Compound & Space group & Case & Theory & Remark & Result \\
\hline
GdCd2 intermetallic & P6/mmm & (11-20) surface plane, thickness t = 7.4 Å & r2SCAN meta-GGA & - & WF 3.98 eV \\
Si3Ge2Sn & Cm & (010) surface, 8.0 Å film, hydrogen-capped & HSE06 hybrid DFT & - & electron affinity 3.24 eV \\
Ta2Pt3S2Se8 & P-1 & Sb substituting for Ta, 1 in 4 & SevenNet-0 (machine-learned potential) & doubtful: it includes the strain energy of another functional's geometry & energy of substitution 1.40 eV \\
Zr6NO2 & Pnnm & - & HSE06 hybrid DFT & - & average DOS within approximately ±0.4 eV of the Fermi level 0.390 states/eV per atom \\